At the RPBE molecular dynamics level, one impact of a neutral 30 eV Ar atom on graphite(0001) (incident along the normal, aimed at a point 0.1 Å from the middle of the widest gap between the top atoms, on a line that passes 1.32 Å from C at the top and 1.36 Å from C at the top, slab at 0 K) (remark: not checked against measurements; the slab relaxed to another structure in this functional; one trajectory, not a mean) shows a kinetic energy of the reflected Ar of 2.03 eV and a share of its energy that the reflected Ar keeps of 6.8 %. According to r2SCAN molecular dynamics, one impact of a neutral 15 eV Ar atom on clean Cu(111) surface (incident along the normal, aimed at a point 0.1 Å from the middle of the widest gap between the top atoms, on a line that passes 1.36 Å from Cu at the top and 1.47 Å from Cu at the top, slab at 0 K) (remark: not checked against measurements; one trajectory, not a mean) has a kinetic energy of the reflected Ar of 2.17 eV, a share of its energy that the reflected Ar keeps of 14.4 %, an exit angle of the reflected Ar (from the normal) of 0 degrees and a scattering angle of the reflected Ar (from its incident direction) of 180 degrees. According to r2SCAN molecular dynamics, one impact of a neutral 15 eV Ar atom on amorphous SiO2 with free OH at a surface density of 1.4 groups/nm² (incident along the normal, aimed at a point 0.1 Å from the middle of the widest gap between the top atoms, on a line that passes 0.78 Å from O 3.4 Å below the top and 1.48 Å from Si 3.7 Å below the top, slab at 0 K) (remark: not checked against measurements; the total energy wasn't well conserved; one trajectory, not a mean; a learned potential made the glass) has a kinetic energy of the reflected Ar of 1.92 eV and a share of its energy that the reflected Ar keeps of 12.8 %. At the r2SCAN molecular dynamics level, one impact of a neutral 15 eV Ar atom on fluorinated m-HfO2(-111) (18.3 F/nm²) (incident along the normal, aimed at a point 0.1 Å from the highest atom, which is F, on a line that passes 0.08 Å from F 1.8 Å above the top and 0.69 Å from Hf at the top, slab at 0 K) (remark: not checked against measurements; the total energy wasn't well conserved; one trajectory, not a mean) shows a kinetic energy of the reflected Ar of 0.50 eV and a share of its energy that the reflected Ar keeps of 3.4 %.